{"compound": "Ca2AuP", "space_group": "Fm-3m", "system": "(111) surface plane", "method": "r²SCAN", "surface energy per unit area [J/m2]": 0.66}
{"compound": "BeInAsTe", "space_group": "P3m1", "system": "temperature: 300", "method": "Boltzmann equation in PET-MAD, on a structure that the potential relaxed and DFT didn't", "MLIP-BTE fraction of phonon thermal conductivity arising from intermode tunneling at 300 K [%]": 0.15, "relative contribution of four-phonon processes to the scattering of heat-carrying modes at 300 K, from the Boltzmann transport equation with a machine-learned potential [%]": 11.3, "phonon MFP at 50% of cumulative κL at 300 K from the Boltzmann transport equation with an MLIP [nm]": 149.2, "lattice thermal conductivity along the a axis at 300 K from the Boltzmann transport equation with a machine learning interatomic potential [W/m·K]": 19.33, "lattice thermal conductivity along the b axis at 300 K from the Boltzmann transport equation with a machine-learning potential [W/m·K]": 19.33, "c-axis phonon thermal conductivity κph at T = 300 K (Boltzmann transport equation, MLFF) [W/m·K]": 13.78}
{"compound": "wurtzite AlN", "method": "r²SCAN", "volumetric mass density [g/cm^3]": 3.27, "formation energy with respect to competing phases [meV per atom]": -1623, "cohesive energy of the solid [eV per atom]": 5.82, "measured": "density = 3.23 g/cm³ (typical polycrystalline ceramic), cohesive energy = 5.8 eV per atom (wurtzite)"}
{"compound": "tetragonal GeP", "method": "r²SCAN", "bulk modulus K [GPa]": 86}
{"compound": "ordered PtSe0.25S0.75", "space_group": "P2", "method": "r²SCAN", "volumetric mass density [g/cm^3]": 11.10, "formation energy with respect to competing phases [meV per atom]": 45, "cohesive energy of the solid [eV per atom]": 4.73}
{"compound": "KSc4SbS4", "space_group": "P63/mmc", "method": "r²SCAN", "total magnetic moment per atom [Bohr magnetons per atom]": 0.00}
{"compound": "CuGa3As2Te2", "space_group": "P-4m2", "method": "HSE", "calculated minimum direct band gap [eV]": 0.93, "calculated band gap including spin-orbit coupling [eV]": 0.76}
{"compound": "Sc3TaB6", "space_group": "Amm2", "method": "r²SCAN", "volumetric mass density [g/cm^3]": 5.83, "formation energy with respect to competing phases [meV per atom]": 67, "cohesive energy of the solid [eV per atom]": 6.51, "DOS(EF) [per eV per atom]": 0.29}
{"compound": "Co6C9Te8", "space_group": "P-3m1", "method": "r²SCAN", "remark": "the magnetic order is undecided", "total magnetic moment per atom [Bohr magnetons per atom]": 0.00}
{"compound": "Nb2VO4", "space_group": "Pbcn", "method": "r2SCAN+U", "calculated minimum direct band gap [eV]": 1.56}
{"compound": "GaAlGe2Si4Te2", "space_group": "R-3m", "method": "HSE", "HSE06 Fermi surface complexity factor for electrons": 10.7, "me* (HSE06, lightest direction) [mₑ]": 0.25, "maximum eigenvalue of the electron effective mass tensor at the HSE06 level [mₑ]": 38.41, "smallest HSE06 direct gap between the first and second conduction bands near the band edge [eV]": 0.07, "assured n-type complexity factor calculated with the HSE06 hybrid functional": 10.7, "assured HSE06 electron DOS effective mass [mₑ]": 1.82}
{"compound": "TiVC", "space_group": "I-42d", "method": "r²SCAN", "second-highest principal plasma energy divided by the highest": 0.73, "solar absorptance αs (flat surface) [%]": 45, "daylight transmittance at a film thickness of 200 nm [%]": 0.00, "negative of the ratio of the real to the imaginary part of the permittivity at 555 nm": 0.00, "power reflection coefficient at 555 nm [%]": 51, "difference in %R between polarizations (λ = 555 nm) [points]": 6}
{"compound": "HfTiMoC3", "space_group": "R-3m", "system": "spin-orbit: if heavy", "method": "the Boltzmann equation for a metal (on r2SCAN's electron-phonon coupling, with PBEsol's spin-orbit correction)", "resistivity due to phonon scattering at 300 K, calculated with the r2SCAN functional and any correction for spin-orbit interaction [μΩ-cm]": 100.43, "ρph(300 K) along the best-conducting direction (r2SCAN, SOC-corrected where applicable) [μΩ-cm]": 74.91, "maximum-to-minimum directional resistivity ratio from r2SCAN with any spin-orbit coupling correction": 4.21, "conduction-electron mean free path at 300 K calculated with r2SCAN plus any correction for spin-orbit interaction [nm]": 7.9, "electron transport relaxation time τtr at 300 K (Drude model, r2SCAN, incl. any SOC correction) [fs]": 19.1, "ρ(300 K) for 8 nm × 8 nm wire (r2SCAN, SOC-corrected where applicable) [μΩ-cm]": 122.2}
{"compound": "NaPa3O8", "space_group": "Pm-3m", "system": "temperature: 300", "method": "r²SCAN", "lattice thermal conductivity along the most conductive direction at 300 K (BTE, r2SCAN) [W/m·K]": 7.91, "Tr(κL)/3 of the isotopically pure material at 300 K (BTE, r2SCAN functional) [W/m·K]": 7.92, "Γ_4ph/Γ_total of heat-carrying phonons at 300 K (r2SCAN, BTE) [%]": 5.6, "Λ50 at 300 K (phonon BTE, r2SCAN) [nm]": 15.4, "κL along a at 300 K (BTE, r2SCAN) [W/m·K]": 7.91, "b-axis κl at T = 300 K obtained by solving the BTE with the r²SCAN functional [W/m·K]": 7.91}
{"compound": "ScGeSe3", "space_group": "P-31m", "method": "r2SCAN+rVV10", "formation energy from the elements [eV per atom]": -1.11}
{"compound": "SrMg2Sb2", "space_group": "P-3m1", "method": "Meep, on r2SCAN with the gap of HSE06", "ER of the wire-grid polarizer (WGP) at 365 nm [dB]": 46.6, "wire-grid transmission for the passed polarisation at 365 nm [%]": 58}